DFT results

Q: What does r2SCAN give for TmMn6Al6 (Imm2, no. 44) (remark: 4f moments left out)?
A: The largest atomic moment is 3.10 μB, the magnetisation is 0.00 T, the size of the spin polarisation at Fermi level is 0.00 % and the lead of parallel spins over the best other order is -159 meV per magnetic atom.

Q: What does r2SCAN give for the Sc5Pt2Sb (001) surface (I4/mcm, no. 140)?
A: The work function is 3.94 eV.

Q: What does r2SCAN give for Ag2CdSiTeSe3 (Cm, no. 8)?
A: The electron-phonon coupling λ with 0.1 holes per atom in r2SCAN is 0.35, the logarithmic mean energy of the phonons that couple with 0.1 holes per atom in r2SCAN is 6.5 meV, the superconducting temperature by anisotropic theory with 0.1 holes per atom in r2SCAN is 0.1 K and the superconducting temperature with 0.1 holes per atom in r2SCAN is 0.1 K.

Q: What does r2SCAN give for the V2Mn3Al (100) surface (Cmmm, no. 65)?
A: The work function is 4.71 eV.

Task: estimate the HSE06 result for NaNb2O4(AsO4) (P21/c, no. 14).
Answer: computed least direct gap 4.47 eV and computed band gap with spin-orbit coupling 4.45 eV

Task: estimate the r2SCAN+rVV10 result for InSbTe3 (R3m, no. 160).
Answer: bulk modulus 30 GPa

Q: What does r2SCAN give for Zn3BeS4 (I-42m, no. 121) (temperature: 300, grain: 20)?
A: The lattice thermal conductivity along c at 300 K by the Boltzmann equation in r2SCAN is 19.65 W/(m K).

Q: What does r2SCAN, Reuss's bound at 300 K give for DyTaN2 (Pnma, no. 62)?
A: The Reuss bulk modulus at 300 K by r2SCAN is 226.6 GPa.

Task: estimate the r2SCAN+rVV10 result for the S (02-21) surface (R-3, no. 148).
Answer: surface energy 0.18 J/m2

Task: estimate the r2SCAN+rVV10 result for MgGa2SnAs4 (I-42m, no. 121).
Answer: lattice thermal conductivity in its best direction at 300 K by the Boltzmann equation in r2SCAN 16.33 W/(m K) and rise in the lattice thermal conductivity in r2SCAN with dispersion forces at 300 K with one isotope of each element 1.98 %

Task: estimate the r2SCAN+rVV10 result for the Ca3ZnAl (102) surface (Cmcm, no. 63).
Answer: surface energy 0.72 J/m2

Task: estimate the HSE06 result for Ca2BiF (Cmcm).
Answer: computed least direct gap 0.99 eV, density 5.03 g/cm³ and energy above competing phases 17 meV/atom

Q: What does an optimally tuned hybrid with spin-orbit coupling give for In2MoO6 (P42/mnm, no. 136)?
A: The computed band gap is 2.59 eV.

Task: estimate the derived from AMSET without the carriers' screening of phonons (r2SCAN's bands fitted to HSE06's, with spin-orbit coupling), and from the phonons' Boltzmann equation (r2SCAN) result for Y2ScN3 (P-3m1, no. 164).
Answer: peak figure of merit with electrons at 300 K for the calculated lattice 0.052

Q: What does r2SCAN+rVV10 give for Zr3GeSi (Cmmm, no. 65)?
A: The net moment is 0.00 μB/atom.

Q: What does r2SCAN give for Mo2RuB2 (Pnnm, no. 58)?
A: The net moment is 0.00 μB/atom.